Computed values

A free-standing 2D crystal of W<sub>4</sub>SeS<sub>7</sub> (space group R3m) (number of layers: 1) was studied in rev-vdW-DF2, where its theoretical direct gap E<sub>g</sub>,dir equals 1.914 eV.